DFT results

[r²SCAN] AuNi5Zn4 (No. 123) (remark: elastically unstable): density = 10.4 g/cm³
[r²SCAN] CrOS6Y4 (No. 31): density = 4.39 g/cm³
[r²SCAN] Fe8Ga (No. 139): density = 7.96 g/cm³
[r²SCAN] Si3Sr2Zn2 (No. 63): density = 4.38 g/cm³